1. monoclinic Ta<sub>2</sub>SrCs<sub>2</sub>O<sub>7</sub> (C2/c, no. 15): DFT-r2SCAN cell volume per atom 21 Å3/atom